At the r2SCAN with independent particles and HSE06's gap level, the barium tungsten oxide Ba3W2O9 (R-3c) shows a Abbe number of 35.8, a spread of the onset of absorption between polarisations of 0.08 eV, an electronic permittivity by independent particles of 4.08, a limiting solar efficiency of a film 500 nm thick of 0.0 % and an absorption coefficient at 589 nm of 0.00 per μm.

At the DFT (r2SCAN) level, intermetallic La3HfPd12 (Im-3m) shows a formation energy of -0.83 eV per atom.

According to hybrid DFT (HSE06), Gd3CuO6 (P-1) (temperature: 300) has a share of the heat-carrying phonons' scattering that is by four-phonon collisions at 300 K by the Boltzmann equation in HSE06 of 14.0 % and a free path beyond which half of the heat is carried at 300 K by the Boltzmann equation in HSE06 of 19.7 nm.

According to DFT (r2SCAN), intermetallic Ti3Ni2In (P4/mmm) has a formation energy of -0.33 eV per atom.

At the DFT-PBEsol level, the indium niobium nitride InNb3N4 (Pm-3m) shows a magnetic moment of 0.00 μB per atom.

According to DFT (r2SCAN), the niobium nitride Nb3N2 (R-3c) has a free path beyond which half of the heat is carried at 300 K by the Boltzmann equation in r2SCAN of 110.1 nm and a share of the heat-carrying phonons' scattering that is by four-phonon collisions at 300 K by the Boltzmann equation in r2SCAN of 11.1 %.

According to r2SCAN+rVV10, Mg2HgS3 (Fdd2) has a lowest optical vibration at Γ of 28 cm⁻¹ and a highest vibration at Γ, with the longitudinal shift of 408 cm⁻¹.

At the perturbation theory (r2SCAN) level, the rubidium bismuth selenide RbBi4Se7 (C2/m) shows an electronic permittivity, as AMSET was given it of 10.2.

At the r2SCAN+rVV10 level, the (100) surface of CsPbPS4 (Pnma) shows an ionization energy of 4.10 eV.

At the Boltzmann equation in r2SCAN level, cotunnite-type barium hydride shows a share of the lattice thermal conductivity that is tunnelling between modes in r2SCAN at 300 K of 3.89 %, a ratio of the best direction's lattice thermal conductivity to the worst's at 300 K by the Boltzmann equation in r2SCAN of 1.12, a lattice thermal conductivity in its worst direction at 300 K by the Boltzmann equation in r2SCAN of 5.18 W/(m K), a mean width of the phonons, as a share of their frequency, in r2SCAN at 300 K of 4.7 % and a mean lattice thermal conductivity at 300 K by the Boltzmann equation in r2SCAN of 5.45 W/(m K).

According to hybrid DFT (HSE06), Ag2BeGeS4 (I-4) has a computed band gap of 2.66 eV.

According to hybrid DFT (HSE06), Cu2GaAlSe4 (I-4) has a computed band gap of 1.78 eV. Experimentally, CuAl0.5Ga0.5Se2 (alloy) has a band gap of 2.21 eV (single crystal, 10 K, from A exciton series, wavelength-modulated reflectivity).